Simulation summary

According to PET-OMat-S (machine-learned potential), a 2D sheet of PuCl₃ (plutonium(III) chloride) has a formation energy of -2.18 eV atom⁻¹.